| Formula | Symmetry | System | Method | Remark | Result |
|---|---|---|---|---|---|
| ordered In0.75Ga0.25Se | P3m1, no. 156 | Sn-on-Ga substitution (Sn_Ga), substituted fraction x = 1/4 | PBE+D3(BJ) | doubtful: the moment doesn't fit the electron count, so bands are partly filled on this k-mesh | cell spin magnetic moment 0.556 μ_B; maximum spin magnetic moment on a single atom 0.077 μ_B |
| TaTi2LaO8 | I-4m2, no. 119 | Ga-on-Ti substitution (Ga_Ti) (site 1 of 2), substituted fraction x = 1/6 | DFT-PBE | doubtful | cell spin magnetic moment 0.993 μ_B |
| RuS2 | Pnnm, no. 58 | Mn-on-Ru substitution (Mn_Ru), substituted fraction x = 1/8 | DFT-PBEsol | - | cell spin magnetic moment 1 μ_B; maximum spin magnetic moment on a single atom 1.213 μ_B |
| ScLuAl2O6 | P-3m1 | F substituting for O (site 1 of 3), 1 in 18 | r2SCAN+rVV10 | - | cell spin magnetic moment 0.938 μ_B; maximum spin magnetic moment on a single atom 0.164 μ_B |
| Zr3Si3N8 | R3, no. 146 | O-on-N substitution (O_N) (next to 3 Zr), substituted fraction x = 1/16 | DFT-r2SCAN | doubtful: the moment doesn't fit the electron count, so bands are partly filled on this k-mesh | cell spin magnetic moment 0.851 μ_B; maximum spin magnetic moment on a single atom 0.089 μ_B |
| ZrSiC2 | R3m, no. 160 | B-on-C substitution (B_C) (next to 1 Si), at a (0001) biaxial strain of +3.6% (ordered structure's axes), site fraction 1/14 | DFT-PBEsol | - | cell spin magnetic moment 1 μ_B; maximum spin magnetic moment on a single atom 0.079 μ_B |
| Zn2CdSe3 | P3m1, no. 156 | Bi-on-Se substitution (Bi_Se) (next to 3 Cd and 1 Zn), substituted fraction x = 1/12 | DFT (LDA) | doubtful: the moment doesn't fit the electron count, so bands are partly filled on this k-mesh | cell spin magnetic moment 0.667 μ_B; maximum spin magnetic moment on a single atom 0.183 μ_B |
| HfSiC2 | P3m1, no. 156 | In-on-Si substitution (In_Si) (site 3 of 3), substituted fraction x = 1/9 | HSE03 | doubtful | cell spin magnetic moment 0.000 μ_B; maximum spin magnetic moment on a single atom 0.000 μ_B |